First-principles data

ScSe (space group P63/mmc), (11-20) surface, 3.7 Å film / DFT-PBEsol / N(E) within ~0.4 eV of EF: 0.735 states/eV per atom
Ti₂Ir₆B (space group P4/mmm, no. 123), neutral Ir-on-Ti antisite defect, 36-atom simulation cell / DFT-r2SCAN / N(E) within ~0.4 eV of EF: 0.573 states/eV per atom
Ca₂Sc₂AlZn₇ (space group P2₁, no. 4), intermediate defect pair / DFT-HSE06 (remark: doubtful: the average over energy may be far from the value at the Fermi level itself, and can even change the other way) / N(E) within ~0.4 eV of EF: 0.391 states/eV per atom
BaCuSi (space group P213), neutral Cu-on-Si antisite, 24-atom cell / r2SCAN+SOC / N(E) within ~0.4 eV of EF: 0.448 states/eV per atom
Ti3VC3 (space group Cmcm), Ta substituting for Ti (site 2 of 2), 1 in 12 / DFT-r2SCAN / N(E) within ~0.4 eV of EF: 0.407 states/eV per atom
CaZnGa₃ (space group I4̄m2, no. 119), neutral vacancy on the Ga sublattice (5-fold site), 25-atom simulation cell / DFT-PBEsol / N(E) within ~0.4 eV of EF: 0.314 states/eV per atom
In₂BPAs₂ (space group Imm2, no. 44), neutral vacancy on the B sublattice, 30-atom simulation cell / DFT-r2SCAN / N(E) within ~0.4 eV of EF: 0.306 states/eV per atom
Sc2AsO (space group R-3m), Si substituting for As, 1 in 7 / DFT (LDA) / N(E) within ~0.4 eV of EF: 0.395 states/eV per atom